Calculations on Cr replacing Ga in corundum-type gallia (neutral, 3 unpaired electrons, 1e20 defects/cm³) with r2SCAN + T-matrix and Boltzmann transport (remark: this method missed its lab check; leaves out scattering by the defect's spin or reorientation) yield a mean phonon-defect scattering rate τ⁻¹ at 1.5 THz from the mass perturbation V$_{M}$ alone of 0.016 ns⁻¹, a mean phonon-defect scattering rate τ⁻¹ at 2 THz from the mass perturbation V$_{M}$ alone of 0.053 ns⁻¹, a mean phonon-defect scattering rate τ⁻¹ at 3 THz from the mass perturbation V$_{M}$ alone of 0.35 ns⁻¹, a mean phonon-defect scattering rate τ⁻¹ at 4 THz from the mass perturbation V$_{M}$ alone of 2.2 ns⁻¹, a mean phonon-defect scattering rate τ⁻¹ at 6 THz from the mass perturbation V$_{M}$ alone of 6.9 ns⁻¹ and a mean phonon-defect scattering rate τ⁻¹ at 8 THz from the mass perturbation V$_{M}$ alone of 10 ns⁻¹.
Calculations on Sr on In's site in zinc-blende InP in F-43m (charge -1, no free-carrier scattering, 1e20 defects/cm³) with HSE06 (partly with r2SCAN force constants) + T-matrix and Boltzmann transport (remark: the same calculation in r2SCAN missed its lab check on dopants that give free carriers) yield a mean phonon-defect scattering rate τ⁻¹ at 0.5 THz from the mass perturbation V$_{M}$ alone of 0.0026 ns⁻¹, a mean phonon-defect scattering rate τ⁻¹ at 1 THz from the mass perturbation V$_{M}$ alone of 0.053 ns⁻¹, a mean phonon-defect scattering rate τ⁻¹ at 1.5 THz from the mass perturbation V$_{M}$ alone of 0.47 ns⁻¹, a mean phonon-defect scattering rate τ⁻¹ at 2 THz from the mass perturbation V$_{M}$ alone of 3.7 ns⁻¹ and a mean phonon-defect scattering rate τ⁻¹ at 3 THz from the mass perturbation V$_{M}$ alone of 14 ns⁻¹.
Calculations on Co replacing Zn in ZnInGaO$_{4}$ (indium gallium zinc oxide) in R3m, No. 160 (ordered model, neutral, 3 unpaired electrons, 1e20 defects/cm³) with HSE06 (partly with r2SCAN force constants) + T-matrix and Boltzmann transport (remark: the same calculation in r2SCAN missed its lab check; leaves out scattering by the defect's spin or reorientation; the real, disordered material conducts heat much less well) yield a mean phonon-defect scattering rate τ⁻¹ at 0.5 THz from the mass perturbation V$_{M}$ alone of 4.9e-05 ns⁻¹, a mean phonon-defect scattering rate τ⁻¹ at 1 THz from the mass perturbation V$_{M}$ alone of 0.00084 ns⁻¹, a mean phonon-defect scattering rate τ⁻¹ at 1.5 THz from the mass perturbation V$_{M}$ alone of 0.0050 ns⁻¹, a mean phonon-defect scattering rate τ⁻¹ at 2 THz from the mass perturbation V$_{M}$ alone of 0.019 ns⁻¹, a mean phonon-defect scattering rate τ⁻¹ at 3 THz from the mass perturbation V$_{M}$ alone of 0.22 ns⁻¹ and a mean phonon-defect scattering rate τ⁻¹ at 4 THz from the mass perturbation V$_{M}$ alone of 1.2 ns⁻¹.